Computed values

- B20 cobalt monosilicide [P2_13, No. 198], +2.4% [110] uniaxial strain: HSE12s strain energy 5.325 meV atom⁻¹, uniaxial stress (+ tensile, − compressive) 7.306 GPa
- Cu-Pt-Al compound CuPtAl2 [Pmmm, No. 47]: hybrid DFT (HSE06) density of states N(E) averaged over approximately E_F ± 0.2 eV 0.188 states/eV per atom, average Fermi velocity 10.54 10⁵ m/s